We ran r²SCAN on PbMg2O4 in No. 74 and found that its calculated density is 6.16 g/cc, its decomposition energy (negative if stable) is 38 meV/atom and its cohesion energy is 4.61 eV atom⁻¹.
We ran r²SCAN on AlTiTaN4 in No. 10 and found that its magnetization M is 0.00 Bohr magnetons per atom.
We ran r²SCAN on ScHf2TiFe4Sn4 in Pm and found that its largest site-resolved magnetic moment is 2.65 μ_B, its saturation magnetisation μ_0M_s is 0.01 T, its unsigned degree of spin polarisation at EF is 12 % and its energetic preference for ferromagnetism over the lowest-lying alternative ordering is -72 meV per magnetic atom.
When ZnGa3ON3 in No. 1 is calculated with r²SCAN+rVV10, the calculated density is 6.04 g/cc, the decomposition energy (negative if stable) is 32 meV/atom and the cohesion energy is 4.43 eV atom⁻¹.
When CuC5 in No. 65 is calculated with r²SCAN+rVV10, the formation energy is 0.29 eV atom⁻¹.
We ran r²SCAN on HgSnAs2 in No. 122 and found that its calculated density is 6.83 g/cc, its decomposition energy (negative if stable) is -7 meV/atom, its cohesion energy is 2.41 eV atom⁻¹ and its density of states at the Fermi energy is 0.01 per eV per atom.
We ran r²SCAN on MgB6H5 in No. 74 and found that its magnetization M is 0.00 Bohr magnetons per atom.
We ran r²SCAN on Y3WN5 in No. 166 and found that its volume per atom is 14.4 A^3/atom.
When Al2Ge in Imma is calculated with r²SCAN, the volume per atom is 18.6 A^3/atom.
We ran r²SCAN on the (10-13) surface plane of NbBeB in No. 187 and found that its surface energy γ is 3.85 J/m².
We ran r²SCAN+rVV10 on Sn3MoO6 in P21/c and found that its magnetization M is 0.00 Bohr magnetons per atom.
We ran r²SCAN+rVV10 on NbCuSiSb in No. 1 and found that its formation energy is -0.33 eV atom⁻¹.